Relaxed structures from a DFT study of these cases:
- a regular C-C bond with added 2 H near the interface of SiO2 on the polar faces of 4H-SiC (model 4)
- a regular C-C bond near the interface of SiO2 on the polar faces of 4H-SiC (model 4)

They can include metastable forms and reference structures, such as a clean host or a free molecule. Learned potentials proposed many of the starting structures, and made any amorphous part.

A periodic cell (C92H10O62Si118, charge +1, net moment 1 μB), relaxed in r2SCAN:
282
Lattice="11.0972 0 0 -0.4268 11.089 0 -0.2095 -0.4619 25.8273" pbc="T T T"
C 8.883 4.114 0.643
C 10.207 9.211 0.552
C 1.643 0.388 0.707
C 9.737 1.118 0.718
C 6.711 1.911 0.688
C 0.761 3.324 0.709
C 7.174 9.958 0.691
C 4.178 10.659 0.739
C 3.768 2.569 0.828
C 5.92 4.71 0.808
C 2.946 5.529 0.776
C -0.045 6.274 0.76
C 8.044 7.027 0.789
C 5.07 7.732 0.825
C 2.178 8.554 0.764
Si 6.313 0.146 1.257
Si 0.35 1.603 1.343
Si 8.45 2.366 1.299
Si 10.593 4.564 1.341
Si 1.678 6.782 1.304
Si 9.768 7.515 1.308
Si 0.801 9.742 1.308
Si 8.918 10.455 1.259
Si 3.347 0.837 1.374
Si 2.479 3.812 1.354
Si 7.627 5.299 1.37
Si 4.644 6.002 1.361
Si 6.77 8.232 1.385
Si 5.444 3.052 1.516
Si 3.84 8.965 1.514
C 6.352 0.125 3.197
C 0.366 1.596 3.233
C 8.473 2.346 3.212
C 10.605 4.555 3.235
C 1.665 6.787 3.219
C 9.767 7.522 3.216
C 0.797 9.723 3.213
C 8.915 10.459 3.183
C 3.357 0.843 3.265
C 5.48 3.057 3.35
C 2.493 3.81 3.254
C 7.627 5.291 3.261
C 4.659 6.014 3.264
C 6.779 8.253 3.267
C 3.812 8.983 3.348
Si 9.754 1.101 3.838
Si -0.05 6.289 3.845
Si 10.187 9.237 3.847
Si 7.206 9.983 3.846
Si 1.645 0.36 3.864
Si 6.783 1.83 3.885
Si 3.762 2.571 3.909
Si 0.786 3.322 3.867
Si 8.906 4.059 3.87
Si 5.928 4.796 3.909
Si 2.935 5.54 3.863
Si 8.065 7.022 3.871
Si 5.088 7.74 3.913
Si 2.078 8.496 3.88
Si 4.232 10.724 3.893
C 9.758 1.101 5.741
C -0.053 6.283 5.74
C 10.189 9.242 5.744
C 7.207 9.983 5.748
C 1.652 0.365 5.756
C 6.785 1.835 5.777
C 3.78 2.577 5.785
C 0.791 3.32 5.754
C 8.909 4.055 5.76
C 5.93 4.797 5.786
C 2.935 5.542 5.752
C 8.061 7.018 5.762
C 5.08 7.753 5.787
C 2.077 8.503 5.764
C 4.23 10.724 5.778
Si 8.062 0.608 6.4
Si 5.075 1.353 6.414
Si 2.072 2.095 6.395
Si 10.185 2.823 6.39
Si 7.21 3.562 6.406
Si 4.214 4.307 6.391
Si 1.224 5.048 6.372
Si 9.34 5.782 6.381
Si 6.354 6.521 6.406
Si 3.362 7.267 6.388
Si 0.369 8.008 6.382
Si 8.484 8.748 6.381
Si 5.507 9.486 6.401
Si 2.514 10.23 6.389
Si 10.615 10.966 6.38
C -0.047 -0.114 8.281
C 8.064 0.608 8.305
C 5.078 1.352 8.318
C 2.079 2.107 8.285
C 10.186 2.822 8.295
C 7.212 3.562 8.309
C 4.219 4.305 8.274
C 1.226 5.048 8.259
C 9.336 5.78 8.278
C 6.345 6.52 8.295
C 3.364 7.27 8.275
C 0.372 8.011 8.28
C 8.485 8.747 8.282
C 5.51 9.486 8.307
C 2.521 10.235 8.286
Si 1.668 0.387 8.894
Si 9.767 1.098 8.932
Si 6.789 1.84 8.936
Si 3.787 2.592 8.915
Si 0.792 3.336 8.912
Si 8.923 4.06 8.928
Si 5.918 4.789 8.909
Si 2.936 5.535 8.88
Si -0.05 6.272 8.885
Si 8.052 7.013 8.889
Si 5.067 7.759 8.911
Si 2.089 8.505 8.889
Si 10.193 9.254 8.894
Si 7.219 9.976 8.929
Si 4.227 10.711 8.932
C 2.938 5.531 10.739
C 1.682 0.403 10.774
C 6.796 1.84 10.848
C 3.786 2.598 10.801
C 0.783 3.344 10.796
C 8.924 4.067 10.842
C 5.911 4.78 10.8
C -0.047 6.277 10.764
C 8.047 7.011 10.764
C 5.069 7.757 10.813
C 2.089 8.51 10.771
C 10.203 9.261 10.781
C 7.226 9.974 10.848
C 9.768 1.092 10.85
C 4.233 10.704 10.856
Si 9.771 7.518 11.333
Si 3.389 0.895 11.428
Si 0.39 1.626 11.414
Si 5.474 3.054 11.445
Si 7.608 5.285 11.407
Si 4.617 6.018 11.392
Si 1.671 6.765 11.356
Si 6.785 8.241 11.423
Si 0.828 9.772 11.37
Si 6.379 0.115 11.461
Si 8.511 2.344 11.474
Si 2.486 3.831 11.465
Si 10.634 4.591 11.494
Si 3.772 8.961 11.46
Si 8.936 10.449 11.505
C 1.677 6.795 13.195
C 9.748 7.537 13.156
C 0.868 9.859 13.224
C 0.392 1.645 13.282
C 2.39 3.909 13.261
C 7.54 5.266 13.297
C 4.585 6.011 13.268
C 6.789 8.225 13.327
C 6.397 0.1 13.43
C 3.504 0.96 13.365
C 8.532 2.348 13.425
C 5.417 2.943 13.388
C 10.592 4.653 13.519
C 3.768 8.932 13.457
C 8.944 10.421 13.553
Si 8.109 6.996 13.811
Si 4.224 10.681 13.844
Si 1.724 0.478 13.865
Si 6.818 1.852 13.937
Si 5.781 4.752 13.891
Si 2.867 5.511 13.859
Si 0.002 6.514 13.938
Si 5.101 7.665 13.925
Si 1.892 8.466 13.942
Si 10.367 9.129 13.945
Si 9.853 1.101 14.003
C 4.178 2.216 13.955
Si 0.838 3.368 13.96
Si 8.864 4.139 13.966
Si 7.186 9.9 14.038
H 3.896 2.483 14.966
C 0.377 8.052 15.174
O 8.435 6.904 15.431
O 1.646 0.546 15.542
O 5.635 4.869 15.533
O 2.808 5.529 15.509
O 10.129 1.164 15.645
O 0.841 3.084 15.624
O 5.369 7.495 15.563
O 7.137 2.15 15.749
O 8.512 4.253 15.657
O 6.749 9.817 15.683
O 4.195 10.569 15.652
H 7.73 3.02 15.772
H 3.787 -0.234 16.073
Si 0.526 1.588 16.185
H 0.351 8.103 16.256
Si 8.426 5.704 16.508
Si 5.579 6.178 16.512
Si 5.518 10.094 16.671
Si 2.866 5.524 17.11
O 7.017 5.979 17.307
Si 6.689 1.868 17.36
O 9.767 5.672 17.39
O 6.211 0.363 17.457
O 1.414 6.12 17.541
O 4.291 6.267 17.495
O 5.447 2.834 17.598
O 0.608 1.471 17.776
O 4.881 9.171 17.824
O 3.159 4.127 17.893
Si -0.055 6.2 18.235
O 7.958 2.001 18.325
O -0.415 7.755 18.554
Si 4.408 3.461 18.686
O 10.477 10.387 19.113
Si 0.235 0.874 19.229
O 3.9 -0.238 19.398
Si 4.553 9.646 19.38
O 3.69 2.309 19.511
O 0.028 5.244 19.556
Si -0.055 8.946 19.596
O 5.391 4.312 19.672
O 1.554 8.99 19.725
O 10.122 1.795 19.814
Si 8.511 1.981 19.883
O 5.928 10.115 20.019
O 1.563 0.914 20.153
Si 3.177 0.973 20.21
O 2.243 6.472 20.231
O 4.003 8.407 20.25
O 7.924 3.397 20.443
Si 2.489 8.026 20.636
O 7.997 0.764 20.822
Si 1.071 5.459 20.761
Si 6.42 3.893 20.88
O 8.198 9.241 20.922
O 10.54 8.495 21.066
Si 7.057 10.351 21.128
O 1.799 4.156 21.395
O 5.783 2.579 21.565
O 8.555 6.735 21.723
O 3.66 1.045 21.758
Si 9.127 8.247 21.795
O 6.506 5.141 21.892
O 0.376 6.185 22.029
O 2.099 8.225 22.205
Si 4.567 2.146 22.524
O 6.531 10.064 22.624
Si 7.476 6.097 22.763
O 3.776 3.498 22.928
Si 2.436 4.37 22.896
Si 1.369 7.023 23.039
O 2.603 5.955 23.282
O 6.626 7.37 23.383
O 9.176 8.569 23.393
Si 6.231 8.931 23.755
O 5.208 1.536 23.882
O 8.232 5.164 23.887
O 4.624 9.018 23.948
O 7.65 2.544 24.041
O 2.964 -0.35 24.138
O 0.998 1.432 24.103
O 10.12 3.248 24.087
O 1.467 3.929 24.081
O -0.027 10.059 24.069
O 0.308 7.462 24.177
Si 10.36 8.685 24.515
Si 8.652 3.722 24.581
Si 1.468 0.002 24.679
Si 0.471 2.842 24.692
Si 6.273 2.272 24.865
Si 3.456 9.62 24.879
O 7.032 9.454 25.062
O 5.739 3.831 25.215
O 2.441 8.324 25.198
H 9.533 0.667 25.445
H 2.774 5.077 25.513
H -0.259 5.794 25.493
H 7.795 6.568 25.526
H 3.623 2.12 25.562
H 4.801 7.274 25.56

A periodic cell (C92H10O62Si118, charge +1, net moment 1 μB), relaxed in r2SCAN:
282
Lattice="11.0972 0 0 -0.4268 11.089 0 -0.2095 -0.4619 25.8273" pbc="T T T"
C 8.883 4.113 0.643
C 10.211 9.21 0.552
C 1.645 0.388 0.708
C 9.737 1.117 0.719
C 6.71 1.909 0.687
C 0.761 3.324 0.71
C 7.175 9.957 0.694
C 4.179 10.659 0.741
C 3.768 2.569 0.829
C 5.919 4.709 0.808
C 2.945 5.529 0.777
C -0.045 6.274 0.759
C 8.045 7.027 0.789
C 5.07 7.731 0.827
C 2.18 8.554 0.765
Si 6.314 0.145 1.26
Si 0.35 1.602 1.345
Si 8.45 2.365 1.299
Si 10.593 4.564 1.341
Si 1.679 6.782 1.305
Si 9.768 7.515 1.308
Si 0.803 9.742 1.31
Si 8.92 10.454 1.26
Si 3.348 0.837 1.377
Si 2.479 3.812 1.356
Si 7.626 5.299 1.37
Si 4.644 6.001 1.363
Si 6.77 8.232 1.387
Si 5.444 3.051 1.517
Si 3.84 8.965 1.515
C 6.35 0.125 3.199
C 0.365 1.596 3.234
C 8.471 2.345 3.213
C 10.603 4.555 3.235
C 1.663 6.787 3.22
C 9.766 7.522 3.217
C 0.796 9.723 3.215
C 8.914 10.458 3.184
C 3.356 0.843 3.267
C 2.491 3.81 3.256
C 7.625 5.291 3.262
C 4.657 6.014 3.265
C 6.777 8.252 3.269
C 3.811 8.983 3.349
C 5.478 3.056 3.351
Si 9.752 1.101 3.84
Si -0.052 6.289 3.846
Si 10.186 9.236 3.849
Si 7.205 9.982 3.848
Si 1.644 0.36 3.867
Si 6.781 1.83 3.886
Si 3.76 2.571 3.911
Si 0.785 3.322 3.869
Si 8.904 4.059 3.871
Si 5.926 4.795 3.911
Si 2.933 5.539 3.865
Si 8.064 7.021 3.872
Si 5.087 7.739 3.915
Si 2.077 8.496 3.882
Si 4.23 10.724 3.896
C 9.755 1.101 5.742
C -0.056 6.283 5.741
C 10.187 9.242 5.745
C 7.205 9.982 5.75
C 1.649 0.365 5.757
C 6.782 1.835 5.778
C 3.777 2.576 5.787
C 0.788 3.32 5.756
C 8.906 4.055 5.761
C 5.927 4.797 5.788
C 2.932 5.542 5.754
C 8.058 7.018 5.764
C 5.078 7.752 5.789
C 2.074 8.502 5.766
C 4.227 10.723 5.78
Si 8.059 0.607 6.402
Si 5.071 1.352 6.417
Si 2.069 2.095 6.398
Si 10.182 2.823 6.392
Si 7.207 3.562 6.407
Si 4.21 4.306 6.394
Si 1.221 5.048 6.375
Si 9.337 5.782 6.383
Si 6.351 6.521 6.408
Si 3.36 7.267 6.391
Si 0.367 8.008 6.384
Si 8.482 8.748 6.383
Si 5.504 9.486 6.404
Si 2.511 10.229 6.392
Si 10.612 10.966 6.382
C -0.051 -0.115 8.282
C 8.06 0.608 8.306
C 5.072 1.351 8.319
C 2.074 2.107 8.288
C 10.181 2.822 8.296
C 7.208 3.562 8.311
C 4.213 4.303 8.279
C 1.221 5.049 8.262
C 9.332 5.781 8.28
C 6.34 6.519 8.298
C 3.36 7.269 8.279
C 0.368 8.011 8.282
C 8.481 8.747 8.284
C 5.505 9.486 8.309
C 2.516 10.234 8.287
Si 1.664 0.386 8.9
Si 9.762 1.097 8.933
Si 6.783 1.838 8.936
Si 3.781 2.588 8.92
Si 0.789 3.337 8.914
Si 8.918 4.061 8.926
Si 5.913 4.788 8.908
Si 2.931 5.536 8.883
Si -0.054 6.274 8.887
Si 8.047 7.014 8.89
Si 5.063 7.76 8.916
Si 2.084 8.506 8.893
Si 10.189 9.254 8.897
Si 7.214 9.976 8.932
Si 4.221 10.71 8.938
C 2.932 5.532 10.744
C 1.678 0.403 10.778
C 9.762 1.093 10.848
C 6.789 1.836 10.847
C 3.777 2.593 10.809
C 0.778 3.346 10.798
C 8.918 4.07 10.842
C 5.905 4.778 10.806
C -0.053 6.279 10.766
C 8.041 7.013 10.769
C 5.063 7.758 10.819
C 2.083 8.511 10.773
C 10.198 9.262 10.784
C 7.222 9.975 10.846
C 4.227 10.702 10.854
Si 9.766 7.522 11.337
Si 0.386 1.625 11.416
Si 5.466 3.043 11.434
Si 7.604 5.289 11.401
Si 4.608 6.022 11.386
Si 1.664 6.769 11.36
Si 6.78 8.249 11.427
Si 0.824 9.774 11.376
Si 6.367 0.105 11.473
Si 3.386 0.884 11.451
Si 8.504 2.343 11.465
Si 2.48 3.83 11.471
Si 10.629 4.593 11.493
Si 3.764 8.968 11.473
Si 8.929 10.449 11.511
C 1.668 6.799 13.201
C 9.738 7.539 13.162
C 0.862 9.858 13.227
C 0.384 1.649 13.278
C 2.382 3.914 13.269
C 7.528 5.27 13.308
C 4.578 6.007 13.278
C 6.784 8.236 13.334
C 6.388 0.089 13.415
C 3.5 0.943 13.38
C 8.522 2.353 13.409
C 5.408 2.927 13.401
C 3.756 8.928 13.447
C 10.581 4.657 13.514
C 8.941 10.425 13.554
Si 5.776 4.734 13.795
Si 8.1 7.013 13.816
Si 1.716 0.477 13.888
Si 6.819 1.818 13.903
Si 2.848 5.516 13.86
Si -0.006 6.52 13.943
Si 5.091 7.681 13.9
Si 1.894 8.474 13.948
Si 10.365 9.136 13.95
Si 9.842 1.108 13.994
C 4.164 2.201 13.961
Si 0.826 3.368 13.957
Si 8.86 4.136 13.958
Si 4.216 10.666 13.972
Si 7.182 9.916 14.074
H 3.877 2.459 14.974
C 0.372 8.051 15.178
O 8.415 6.912 15.442
O 1.543 0.544 15.539
O 2.835 5.544 15.521
O 5.396 7.453 15.534
O 10.062 1.229 15.639
O 0.819 3.106 15.622
O 5.547 4.832 15.58
O 4.239 10.531 15.616
O 7.171 2.106 15.74
O 8.504 4.262 15.652
O 6.802 9.852 15.719
H 7.816 2.909 15.76
H 5.552 4.002 16.131
Si 0.475 1.609 16.176
H 0.35 8.114 16.259
Si 8.435 5.703 16.5
Si 5.562 6.274 16.591
Si 5.454 10.149 16.603
Si 2.843 5.535 17.119
O 6.999 5.947 17.298
Si 6.705 1.851 17.352
O 9.747 5.672 17.412
O 6.148 0.395 17.484
O 5.52 2.967 17.465
O 1.391 6.103 17.545
O 4.266 6.302 17.534
O 0.542 1.512 17.768
O 4.959 9.153 17.797
O 3.195 4.134 17.879
O 7.946 2.012 18.343
Si -0.072 6.199 18.256
Si 4.452 3.46 18.65
O -0.427 7.751 18.574
O 10.507 10.392 19.123
Si 0.246 0.886 19.22
Si 4.588 9.602 19.335
O 3.909 -0.309 19.415
O 3.823 2.22 19.393
O 5.432 4.292 19.645
O 0.021 5.232 19.565
Si -0.039 8.947 19.606
O 1.569 8.961 19.714
O 10.127 1.781 19.84
Si 8.519 1.974 19.9
O 5.935 10.087 20.028
O 1.608 0.957 20.093
Si 3.222 0.946 20.16
O 2.251 6.444 20.214
O 4.031 8.346 20.192
O 7.947 3.397 20.459
Si 2.519 8.001 20.61
O 7.983 0.763 20.828
Si 1.075 5.447 20.762
Si 6.444 3.896 20.884
O 8.217 9.249 20.927
O 10.56 8.507 21.081
Si 7.058 10.341 21.128
O 1.803 4.144 21.396
O 5.791 2.597 21.57
O 3.67 1.074 21.717
O 8.57 6.742 21.725
Si 9.142 8.255 21.801
O 6.515 5.16 21.873
O 0.389 6.185 22.025
O 2.134 8.209 22.181
Si 4.57 2.151 22.518
O 6.541 10.06 22.629
Si 7.486 6.103 22.76
O 3.776 3.497 22.935
Si 2.436 4.367 22.9
Si 1.386 7.027 23.029
O 2.612 5.951 23.28
O 6.632 7.369 23.384
O 9.18 8.569 23.4
Si 6.236 8.93 23.759
O 5.208 1.533 23.874
O 8.233 5.16 23.88
O 7.647 2.543 24.041
O 4.629 9.017 23.951
O 2.969 -0.349 24.135
O 1.009 1.436 24.103
O 10.118 3.24 24.087
O 1.46 3.935 24.082
O -0.024 10.065 24.069
O 0.323 7.472 24.164
Si 10.369 8.687 24.516
Si 8.651 3.719 24.58
Si 1.474 0.004 24.68
Si 0.471 2.842 24.694
Si 6.27 2.269 24.864
Si 3.461 9.622 24.88
O 7.035 9.452 25.066
O 5.737 3.829 25.214
O 2.445 8.326 25.199
H 9.534 0.665 25.446
H 2.774 5.076 25.514
H -0.258 5.795 25.491
H 7.794 6.568 25.526
H 3.622 2.119 25.563
H 4.801 7.273 25.562

A periodic cell (C92H10O62Si118, charge +2), relaxed in HSE06:
282
Lattice="11.0972 0 0 -0.4268 11.089 0 -0.2095 -0.4619 25.8273" pbc="T T T"
C 10.215 9.209 0.571
C 1.644 0.39 0.734
C 9.738 1.122 0.737
C 6.712 1.916 0.707
C 0.762 3.327 0.732
C 8.885 4.122 0.665
C 7.173 9.96 0.679
C 5.923 4.712 0.825
C 2.945 5.532 0.801
C -0.041 6.279 0.784
C 8.047 7.028 0.812
C 5.069 7.734 0.846
C 2.183 8.562 0.777
C 4.179 10.662 0.764
C 3.77 2.571 0.852
Si 6.317 0.148 1.268
Si 8.452 2.371 1.313
Si 1.682 6.789 1.325
Si 9.77 7.518 1.328
Si 0.804 9.743 1.328
Si 8.917 10.455 1.264
Si 3.348 0.838 1.395
Si 0.35 1.605 1.362
Si 2.479 3.815 1.374
Si 10.595 4.569 1.359
Si 7.627 5.302 1.394
Si 4.646 6.002 1.379
Si 6.77 8.238 1.395
Si 5.445 3.055 1.536
Si 3.841 8.968 1.533
C 6.351 0.125 3.208
C 8.472 2.348 3.227
C 1.664 6.789 3.239
C 9.766 7.522 3.236
C 0.795 9.722 3.232
C 8.911 10.458 3.192
C 3.355 0.843 3.284
C 0.364 1.596 3.252
C 2.491 3.81 3.274
C 10.604 4.556 3.253
C 7.626 5.291 3.283
C 4.658 6.014 3.281
C 6.777 8.255 3.28
C 5.478 3.057 3.37
C 3.81 8.983 3.368
Si 9.75 1.101 3.845
Si 1.642 0.359 3.874
Si 6.782 1.83 3.892
Si 3.759 2.571 3.919
Si 0.783 3.322 3.877
Si 8.905 4.059 3.882
Si 5.927 4.796 3.921
Si 2.933 5.54 3.872
Si -0.052 6.289 3.856
Si 8.063 7.023 3.881
Si 5.087 7.739 3.921
Si 2.076 8.497 3.893
Si 10.184 9.237 3.856
Si 7.204 9.984 3.853
Si 4.231 10.724 3.901
C 1.645 0.362 5.768
C 9.752 1.1 5.752
C 6.782 1.834 5.786
C 3.776 2.574 5.798
C 0.786 3.318 5.768
C 8.906 4.053 5.775
C 5.927 4.796 5.799
C 2.93 5.54 5.765
C -0.057 6.281 5.755
C 8.056 7.017 5.774
C 5.076 7.75 5.799
C 2.072 8.499 5.779
C 10.183 9.24 5.755
C 7.201 9.982 5.758
C 4.225 10.721 5.788
Si 8.056 0.606 6.403
Si 5.072 1.349 6.412
Si 2.065 2.091 6.395
Si 10.182 2.82 6.397
Si 7.206 3.56 6.41
Si 4.211 4.305 6.391
Si 1.22 5.044 6.376
Si 9.334 5.78 6.386
Si 6.349 6.52 6.41
Si 3.358 7.263 6.392
Si 0.363 8.006 6.386
Si 8.476 8.747 6.383
Si 5.501 9.483 6.404
Si 2.508 10.226 6.391
Si 10.606 10.964 6.382
C -0.061 -0.119 8.285
C 8.054 0.606 8.311
C 5.074 1.343 8.314
C 2.07 2.1 8.289
C 10.182 2.818 8.311
C 7.207 3.56 8.316
C 4.216 4.3 8.278
C 1.221 5.042 8.271
C 9.328 5.778 8.286
C 6.336 6.519 8.303
C 3.357 7.261 8.287
C 0.361 8.006 8.288
C 8.472 8.745 8.286
C 5.499 9.482 8.313
C 2.509 10.227 8.291
Si 1.653 0.377 8.882
Si 9.752 1.092 8.931
Si 6.779 1.838 8.933
Si 3.786 2.58 8.883
Si 0.79 3.331 8.909
Si 8.915 4.058 8.927
Si 5.915 4.789 8.902
Si 2.933 5.525 8.873
Si -0.059 6.268 8.879
Si 8.042 7.013 8.886
Si 5.059 7.758 8.912
Si 2.08 8.496 8.884
Si 10.177 9.248 8.887
Si 7.207 9.976 8.929
Si 4.214 10.706 8.925
C 1.659 0.389 10.769
C 6.78 1.839 10.845
C 3.79 2.576 10.766
C 0.789 3.338 10.824
C 8.92 4.062 10.847
C 5.908 4.782 10.803
C 2.936 5.51 10.753
C -0.054 6.266 10.763
C 8.033 7.011 10.768
C 5.055 7.759 10.823
C 2.078 8.49 10.775
C 10.179 9.253 10.779
C 7.206 9.978 10.844
C 4.212 10.698 10.845
C 9.746 1.087 10.856
Si 1.663 6.744 11.345
Si 9.758 7.508 11.321
Si 0.804 9.744 11.338
Si 3.373 0.878 11.398
Si 0.362 1.606 11.395
Si 5.469 3.052 11.422
Si 2.522 3.787 11.404
Si 7.612 5.288 11.402
Si 4.621 6.022 11.382
Si 6.774 8.251 11.424
Si 6.35 0.114 11.467
Si 8.485 2.343 11.48
Si 10.623 4.584 11.485
Si 3.757 8.97 11.466
Si 8.908 10.44 11.509
C 9.75 7.504 13.145
C 1.701 6.688 13.195
C 0.845 9.796 13.197
C 3.409 1.04 13.331
C 0.352 1.608 13.287
C 2.641 3.66 13.318
C 7.568 5.272 13.308
C 4.603 6.02 13.278
C 6.778 8.246 13.327
C 6.338 0.12 13.38
C 8.472 2.354 13.417
C 5.304 3.001 13.361
C 10.651 4.609 13.508
C 3.731 8.967 13.457
C 8.911 10.404 13.561
Si 1.684 0.419 13.724
C 3.773 2.573 13.77
Si 5.821 4.759 13.802
Si 8.1 7.021 13.82
Si 0.864 3.297 13.941
Si 2.928 5.458 13.876
Si 0.004 6.48 13.928
Si 5.09 7.707 13.902
Si 1.904 8.413 13.918
Si 10.34 9.096 13.936
Si 4.181 10.748 13.945
Si 9.774 1.091 13.984
Si 6.739 1.849 13.984
Si 8.869 4.111 14.019
Si 7.114 9.94 14.07
H 3.752 2.575 14.862
C 0.385 8.019 15.142
O 8.424 6.984 15.438
O 1.556 0.479 15.53
O 2.844 5.433 15.516
O 5.382 7.458 15.52
O 10.087 1.17 15.63
O 6.925 1.942 15.621
O 0.893 3.035 15.604
O 8.583 4.354 15.648
O 5.599 4.849 15.57
O 4.129 10.695 15.608
O 6.662 9.897 15.692
H 2.343 0.22 16.039
H 5.652 4.026 16.142
Si 0.413 1.626 16.215
H 0.381 8.059 16.224
Si 8.47 5.754 16.488
Si 5.593 6.286 16.577
Si 5.353 10.254 16.615
Si 2.867 5.511 17.127
Si 6.71 1.866 17.216
O 7.028 6.002 17.28
O 5.555 3.024 17.432
O 9.776 5.738 17.409
O 6.079 0.441 17.549
O 1.417 6.099 17.519
O 4.28 6.292 17.496
O 4.82 9.213 17.748
O 0.622 1.437 17.76
O 3.208 4.122 17.89
O 7.973 1.992 18.21
Si -0.038 6.211 18.262
Si 4.49 3.452 18.632
O -0.371 7.763 18.581
O -0.552 10.385 19.135
Si 0.259 0.872 19.251
O 3.855 2.191 19.339
Si 4.571 9.591 19.334
O 3.912 -0.313 19.501
O 5.424 4.295 19.648
O 0.051 5.226 19.553
Si -0.011 8.941 19.636
O 1.59 8.964 19.739
O 10.108 1.767 19.76
Si 8.486 1.949 19.78
O 5.97 9.978 19.973
O 1.621 0.994 20.102
Si 3.241 0.977 20.187
O 2.252 6.437 20.219
O 4.034 8.319 20.174
O 7.933 3.371 20.353
Si 2.532 7.986 20.624
O 7.944 0.744 20.715
Si 1.083 5.441 20.772
Si 6.468 3.896 20.855
O 8.26 9.279 20.942
O 10.576 8.507 21.1
Si 7.056 10.325 21.089
O 1.801 4.143 21.416
O 5.828 2.61 21.574
O 3.668 1.154 21.735
O 8.584 6.763 21.741
O 6.57 5.159 21.839
Si 9.156 8.272 21.822
O 0.387 6.184 22.021
O 2.145 8.191 22.19
Si 4.603 2.207 22.527
O 6.521 10.053 22.591
Si 7.493 6.116 22.758
O 3.83 3.568 22.915
Si 2.45 4.368 22.911
Si 1.376 7.021 23.031
O 2.588 5.947 23.306
O 6.626 7.379 23.371
O 9.191 8.58 23.419
Si 6.229 8.94 23.747
O 5.218 1.581 23.886
O 8.22 5.176 23.896
O 4.625 9.032 23.968
O 0.95 1.414 24.134
O 7.666 2.555 24.074
O 10.136 3.298 24.113
O 1.521 3.873 24.101
O -0.003 10.046 24.093
O 2.969 -0.335 24.168
O 0.322 7.461 24.172
Si 10.378 8.679 24.534
Si 8.657 3.744 24.6
Si 1.468 0.002 24.707
Si 0.472 2.842 24.714
Si 6.284 2.288 24.887
Si 3.458 9.628 24.902
O 7.021 9.453 25.063
O 2.44 8.338 25.231
O 5.753 3.84 25.252
H 9.538 0.675 25.466
H 2.767 5.078 25.539
H -0.253 5.805 25.517
H 7.8 6.558 25.549
H 3.63 2.119 25.587
H 4.796 7.281 25.582
